Computed values

At the HSE06 level, Ga_Hf-Ta_Hf in ordered Hf0.5Zr0.5O2 (space group Pc) (ordered phase of the alloy, minimum-energy defect configuration at each q) (remark: the supercell may bias an open shell's anisotropy; a charge isn't stable at this strain; not checked against measurements) shows a formation energy at +2% (001) biaxial strain relative to the unstrained crystal, charge state -1, Fermi level at the valence band maximum of -38 meV.

According to HSE06, B_Si-P_Si in Si2N2O (space group Cmc2_1) (lowest-energy configuration for each charge state) (remark: the supercell may bias an open shell's anisotropy; a charge isn't stable at this strain; not checked against measurements) has a formation energy at +2% (001) biaxial strain relative to the unstrained crystal, charge state +1, Fermi level at the valence band maximum of 555 meV.